{"formula": "Bi3V16O32", "sg": "P1", "xc": "r2SCAN+U", "μ0M [T]": 0.46}
{"formula": "cubic Zn7Ru", "sg": "Fm-3m, cubic", "xc": "r2SCAN meta-GGA", "μ0M [T]": 0.039, "spin polarization at the Fermi level [%]": 8}
{"formula": "rhombohedral Ru3Fe3V2", "sg": "R3m, rhombohedral", "xc": "r2SCAN meta-GGA", "μ0M [T]": 1.09, "spin polarization at the Fermi level [%]": -28}
{"formula": "BaSr2RhIn", "sg": "P4/mmm", "xc": "r2SCAN meta-GGA", "μ0M [T]": 0.054, "spin polarization at the Fermi level [%]": -8}